- BiSbTe3, sheet: WC E_vac − E_VBM 5.16 eV
- CoCrO4 (110) (#63), 4.5 Å thick film: r2SCAN+rVV10 E_vac − E_VBM 7.29 eV
- ScAgTe2O8 (Cmmm), (010) surface, 3.6 Å film: mBEEF E_vac − E_VBM 5.84 eV
- CoOsF6 (11-20) (#148), 5.2 Å thick film: r2SCAN+rVV10 E_vac − E_VBM 6.86 eV
- KLi2F3 (100) (#139), 9.4 Å thick film: HSE06 E_vac − E_VBM 8.51 eV
- K4ZnSb2 (R-3m), (11-20) surface, 14.8 Å film: r2SCAN+rVV10 E_vac − E_VBM 3.13 eV
- BaOsF6 (R-3m), (11-20) surface, 3.8 Å film: HISS E_vac − E_VBM 7.16 eV
- TeS2 (C2), sheet, 4 layers: HSE06+D3 E_vac − E_VBM 6.03 eV
- CsRbHOCl (010) (#8), 6.5 Å thick film: r2SCAN E_vac − E_VBM 4.59 eV
- NaAlSe2 (100) (#140), 11.3 Å thick film: HISS E_vac − E_VBM 7.08 eV
- ordered In0.5Al0.5As0.5Sb0.5 (100) (#31), 19.5 Å thick film: rSCAN E_vac − E_VBM 5.14 eV
- KLiO (110) (#64), 12.8 Å thick film: PBEsol E_vac − E_VBM 2.73 eV
- CsLiCdO2 (010) (#2), 16.9 Å thick film: r2SCAN E_vac − E_VBM 3.77 eV
- PdGeSe4, sheet: r2SCAN+rVV10 E_vac − E_VBM 5.85 eV
- Sb2Te3 (#164), sheet, 1 layer thick: SCAN+rVV10 E_vac − E_VBM 5.08 eV
- ordered Mg0.5Zn0.5O (100) (#129), 4.5 Å thick film: r2SCAN+rVV10 E_vac − E_VBM 4.40 eV
- MgMnBi2S4Br2 (110) (#12), 11.1 Å thick film: HISS (remark: not the ground state) E_vac − E_VBM 6.64 eV
- Tl2Pb2Se3 (110) (#12), 4.1 Å thick film: HISS E_vac − E_VBM 5.19 eV
- Fe2P2O7 (010) (#14), 9.8 Å thick film: PBEsol E_vac − E_VBM 4.32 eV
- xenotime-type ScAsO4 (110), 4.8 Å thick film: r2SCAN E_vac − E_VBM 8.23 eV
- BaCaAsF, (101) film, roughly 8 angstroms thick, using the ordered phase's crystallographic axes, outermost calcium atoms replaced by cadmium: sX-LDA E_vac − E_VBM 4.38 eV
- ordered Sb2S0.5Te2.5 (#8), sheet, 2L: HSEsol (remark: doubtful) E_vac − E_VBM 4.76 eV
- Ba2Se3 (110) (#109), 8.6 Å thick film: r2SCAN E_vac − E_VBM 4.71 eV
- GaSF, sheet: PBEsol (remark: doubtful) E_vac − E_VBM 7.02 eV